Computed values

[HSE06] Ti4GaGe (P-6m2) (remark: doubtful: the k-mesh, or the interpolation on it, may be too coarse): density of states within about 0.2 eV of the Fermi energy = 0.571 states/eV per atom
[HSE06] HfVW2 (F-43m): density of states within about 0.2 eV of the Fermi energy = 1.006 states/eV per atom, average electron speed at the Fermi level = 5.554 10⁵ m/s
[OFR2] MgHfAg4 (Cmmm), at 6 GPa: density of states within about 0.2 eV of the Fermi energy = 0.376 states/eV per atom
[MS2] RuIr7 (Fm-3m): density of states within about 0.2 eV of the Fermi energy = 0.826 states/eV per atom
[r2SCAN+SOC] BaAgAu2Zn (I-4m2): density of states within about 0.2 eV of the Fermi energy = 0.417 states/eV per atom
[LDA] MoRu3Si2 (P4/mmm): density of states within about 0.2 eV of the Fermi energy = 0.418 states/eV per atom
[r²SCAN] HfPbS3Te (P3m1), same cell size and shape as HfSnS3Te: density of states within about 0.2 eV of the Fermi energy = 0.469 states/eV per atom
[r²SCAN] MoRuAl (I4mm): density of states within about 0.2 eV of the Fermi energy = 0.490 states/eV per atom, average electron speed at the Fermi level = 4.572 10⁵ m/s, polarization-averaged intraband plasma energy = 4.694 eV, Drude ħω_p (ab-plane component) = 4.768 eV, unscreened plasma frequency along c = 4.543 eV, directionally averaged resistivity–mean free path product = 11.88 10⁻¹⁶ Ω m²
[GGA-PBEsol] Zr3SnO (Pm-3m): density of states within about 0.2 eV of the Fermi energy = 1.407 states/eV per atom
[GGA-PBEsol] RuNiPt2 (Fm-3m), same cell size and shape as RuNiAl2: density of states within about 0.2 eV of the Fermi energy = 1.235 states/eV per atom, average electron speed at the Fermi level = 2.897 10⁵ m/s, spin polarization around the Fermi energy = -15.01 %, elastic stiffness coefficient c11 = 277.3 GPa, elastic stiffness coefficient c12 = 520.5 GPa, elastic stiffness coefficient c44 = 194.2 GPa
[GGA-PBEsol] BaSrZrNbO6 (F-43m): density of states within about 0.2 eV of the Fermi energy = 0.204 states/eV per atom
[WC] CuZr2Sb3 (P-4m2): density of states within about 0.2 eV of the Fermi energy = 0.574 states/eV per atom
[GGA-PBEsol] HfV3N2 (Amm2): density of states within about 0.2 eV of the Fermi energy = 0.850 states/eV per atom
[HSE06] KSrMg4 (F-43m) (remark: doubtful): density of states within about 0.2 eV of the Fermi energy = 0.689 states/eV per atom
[r²SCAN] MgZnSi (P-62m): density of states within about 0.2 eV of the Fermi energy = 0.264 states/eV per atom
[BEEF-vdW] Pd2CuSn2 (P-3m1), same cell size and shape as Pd2AgSn2: density of states within about 0.2 eV of the Fermi energy = 0.308 states/eV per atom
[r²SCAN] ScPdAu4 (C2/m): density of states within about 0.2 eV of the Fermi energy = 0.424 states/eV per atom, polarization-averaged intraband plasma energy = 4.487 eV, directionally averaged resistivity–mean free path product = 14.96 10⁻¹⁶ Ω m²
[HISS] Ti3Rh (Pm-3n), on the lattice of Ti3Au: density of states within about 0.2 eV of the Fermi energy = 0.919 states/eV per atom
[LDA] yttrium dicarbide (P6/mmm): density of states within about 0.2 eV of the Fermi energy = 0.372 states/eV per atom, average electron speed at the Fermi level = 6.781 10⁵ m/s
[HSE03+SOC] Ta2W2Cu (C2/m), same cell size and shape as Ta2W2Mo: density of states within about 0.2 eV of the Fermi energy = 0.740 states/eV per atom
[LAK] MoPt2Au2 (P-3m1): density of states within about 0.2 eV of the Fermi energy = 0.755 states/eV per atom
[BEEF-vdW] HfSeTe (P3m1): density of states within about 0.2 eV of the Fermi energy = 0.228 states/eV per atom
[HSE06] TaNb3CN3 (P3m1): density of states within about 0.2 eV of the Fermi energy = 0.236 states/eV per atom
[TM] ZrNbAs (I4/mmm), (001)-plane biaxial strain: -0.8%: density of states within about 0.2 eV of the Fermi energy = 0.530 states/eV per atom, average of the two in-plane principal stresses (tension taken as positive) = -2.364 GPa